DFT-r2SCAN run on HfSi in Fm-3m finished: DOS within ~0.2 eV of E_F = 0.240 states/eV per atom, average band velocity magnitude at E_F = 4.855 10⁵ m/s, G_VRH = 52.03 GPa, Young's modulus E in the Hill approximation = 137.0 GPa, elastic stiffness coefficient c11 = 283.2 GPa, elastic stiffness coefficient c12 = 45.16 GPa
v2-sregTM run on Fe3GaAl2 in P4/mmm finished: DOS within ~0.2 eV of E_F = 1.004 states/eV per atom, spin polarisation near the Fermi level = -74.44 %, largest on-site spin moment = 0.845 μB
DFT-PBEsol run on hexagonal GaMo2C in P-6m2, No. 187 finished: DOS within ~0.2 eV of E_F = 0.579 states/eV per atom, average band velocity magnitude at E_F = 3.774 10⁵ m/s, G_VRH = 128.7 GPa, Young's modulus E in the Hill approximation = 325.9 GPa, elastic stiffness coefficient c11 = 365.7 GPa, elastic stiffness coefficient c12 = 189.2 GPa
r²SCAN+SOC run on trigonal AlGa2PSb2 in P3m1, No. 156, uniaxial strain ε = +1.5% along [1-100] finished: DOS within ~0.2 eV of E_F = 0.026 states/eV per atom
DFT-HSE06 run on tetragonal CuLaBaO4 in I4mm, No. 107, biaxially strained by +2% in the (001) plane (remark: doubtful: it relaxed to a cell whose proportions differ from the given one's by over 8%) finished: DOS within ~0.2 eV of E_F = 0.256 states/eV per atom, total energy per atom referenced to zero strain = 5.228 meV atom⁻¹, half-trace of the in-plane stress tensor (compression negative) = 2.866 GPa
WC run on hexagonal AlHfTi6 in P-6m2, No. 187, biaxially strained by +1% in the (0001) plane finished: DOS within ~0.2 eV of E_F = 0.920 states/eV per atom, total energy per atom referenced to zero strain = 2.281 meV atom⁻¹, half-trace of the in-plane stress tensor (compression negative) = 2.034 GPa
DFT-HSE06 run on cubic Cu2P in Fm-3m, No. 225 finished: DOS within ~0.2 eV of E_F = 0.308 states/eV per atom, average band velocity magnitude at E_F = 9.830 10⁵ m/s
BLYP+U run on tetragonal InY2CaS in P4/mmm, No. 123, fixed CaLa2InS cell finished: DOS within ~0.2 eV of E_F = 0.624 states/eV per atom
DFT-HSE06 run on rhombohedral ordered Sn0.4Ge0.6 in R3m, No. 160 finished: DOS within ~0.2 eV of E_F = 0.027 states/eV per atom
optB88-vdW run on tetragonal CoIrCaSi2 in I-4m2, No. 119 finished: DOS within ~0.2 eV of E_F = 0.355 states/eV per atom
DFT-PBEsol run on tetragonal ordered Au2AgZn0.5Cd0.5 in I4/mmm, No. 139, uniaxial strain ε = +3% along [110] finished: DOS within ~0.2 eV of E_F = 0.294 states/eV per atom, total energy per atom referenced to zero strain = 1.451 meV atom⁻¹, uniaxial stress (tension positive) = 1.002 GPa
HISS run on Sn3Ge5 in P-4m2, +1.5% biaxial strain in the (110) plane, other dimensions held finished: DOS within ~0.2 eV of E_F = 0.006 states/eV per atom, total energy per atom referenced to zero strain = 5.510 meV atom⁻¹, half-trace of the in-plane stress tensor (compression negative) = 2.096 GPa
DFT-r2SCAN run on Y4S in R-3m finished: DOS within ~0.2 eV of E_F = 1.233 states/eV per atom
TPSS run on B2 iron monosilicide, biaxially strained by +1% in the (001) plane finished: DOS within ~0.2 eV of E_F = 0.318 states/eV per atom
DFT (LDA) run on orthorhombic Ru5Mo2W in Fmm2, No. 42 finished: DOS within ~0.2 eV of E_F = 0.779 states/eV per atom
MS-PBEl run on hexagonal Sn2AgIrMg4 in P-6m2, No. 187 finished: DOS within ~0.2 eV of E_F = 0.246 states/eV per atom
DFT-HSE06 run on tetragonal NiLa2P2 in I4/mmm, No. 139 finished: DOS within ~0.2 eV of E_F = 0.148 states/eV per atom, elastic stiffness coefficient c11 = 134.6 GPa, elastic stiffness coefficient c12 = 61.98 GPa, elastic stiffness coefficient c13 = 6.13 GPa, elastic stiffness coefficient c33 = 146.7 GPa, elastic stiffness coefficient c44 = -6.25 GPa
DFT (LDA) run on trigonal In2GeSTe2 in P3m1, No. 156 finished: DOS within ~0.2 eV of E_F = 0.446 states/eV per atom
DFT-HSE06 run on orthorhombic AuV in Pmma, No. 51 finished: DOS within ~0.2 eV of E_F = 0.598 states/eV per atom, average band velocity magnitude at E_F = 3.786 10⁵ m/s, G_VRH = 56.24 GPa, Young's modulus E in the Hill approximation = 153.2 GPa, Poisson's ratio ν_H in the Hill approximation = 0.362, longitudinal acoustic velocity (polycrystalline average) = 4.366 km s⁻¹
DFT-PBEsol run on BaZn2As2 in P4/mmm (remark: doubtful) finished: DOS within ~0.2 eV of E_F = 0.299 states/eV per atom
LAK run on cubic Sn2Ba in Fd-3m, No. 227 (remark: doubtful) finished: DOS within ~0.2 eV of E_F = 0.603 states/eV per atom
DFT-r2SCAN run on tetragonal Rh4Cr in I4/m, No. 87 finished: DOS within ~0.2 eV of E_F = 0.950 states/eV per atom, spin polarisation near the Fermi level = 24.54 %, largest on-site spin moment = 2.852 μB
DFT-r2SCAN run on tetragonal MoGe in P4/nmm, No. 129 finished: DOS within ~0.2 eV of E_F = 0.281 states/eV per atom, average band velocity magnitude at E_F = 4.471 10⁵ m/s, orientationally averaged unscreened plasma frequency = 3.377 eV, ħω_p,ab = 3.567 eV, product of resistivity and electron mean free path, averaged over directions = 24.11 10⁻¹⁶ Ω m², (ρλ)_ab = 21.64 10⁻¹⁶ Ω m²
AM05 run on tetragonal PtAl in P4/mmm, No. 123 finished: DOS within ~0.2 eV of E_F = 0.335 states/eV per atom
MS0 run on ZrNbSn in I4/mmm, +2% biaxial strain in the (110) plane finished: DOS within ~0.2 eV of E_F = 0.556 states/eV per atom, total energy per atom referenced to zero strain = 15.58 meV atom⁻¹, half-trace of the in-plane stress tensor (compression negative) = 5.977 GPa
HSE06+D3(BJ) run on MoVS4 in P2/m finished: DOS within ~0.2 eV of E_F = 0.400 states/eV per atom
DFT-r2SCAN run on tetragonal GaNiAs in P4/nmm, No. 129 finished: DOS within ~0.2 eV of E_F = 0.380 states/eV per atom, orientationally averaged unscreened plasma frequency = 4.454 eV, ħω_p,ab = 4.472 eV, Drude plasma energy ħω_p along the c axis = 4.417 eV, product of resistivity and electron mean free path, averaged over directions = 13.59 10⁻¹⁶ Ω m², (ρλ)_ab = 13.76 10⁻¹⁶ Ω m²
DFT-PBEsol run on tetragonal Au6PdCa in I4/mmm, No. 139 finished: DOS within ~0.2 eV of E_F = 0.258 states/eV per atom, G_VRH = 35.91 GPa, Young's modulus E in the Hill approximation = 99.28 GPa, elastic stiffness coefficient c11 = 167.0 GPa, elastic stiffness coefficient c12 = 129.7 GPa, elastic stiffness coefficient c13 = 122.9 GPa
DFT-PBEsol run on InAl3N3Sb in Pm finished: DOS within ~0.2 eV of E_F = 0.191 states/eV per atom
DFT-HSE06 run on tetragonal FeAs2 (iron diarsenide) in I4/mcm, No. 140 finished: DOS within ~0.2 eV of E_F = 0.430 states/eV per atom
DFT-HSE06 run on monoclinic MoWN in C2/m, No. 12 finished: DOS within ~0.2 eV of E_F = 0.402 states/eV per atom
r²SCAN+rVV10 run on rhombohedral GeIn2S2Te2 in R3m, No. 160 finished: DOS within ~0.2 eV of E_F = 0.250 states/eV per atom